Simulation summary

PdSnTeSe3 (P21, #4) | r²SCAN (remark: doubtful: it includes the strain energy of another functional's geometry) | energy of mixing ΔE_mix (reference states: PdSnSe4 and PdSnTe4, both in space group P21/c) -8.163 meV per atom
Pd2Sn2Te5Se3 (P1, #1) | HSE (remark: doubtful: it includes the strain energy of another functional's geometry) | energy of mixing ΔE_mix (reference states: PdSnSe4 and PdSnTe4, both in space group P21/c) 17.17 meV per atom